{"formula": "paolovite (Pd2Sn)", "case": "Bi_Sn, 1 of 8 replaced", "xc": "HSE06", "N(E) within ~0.4 eV of E_F [states/eV per atom]": 0.292}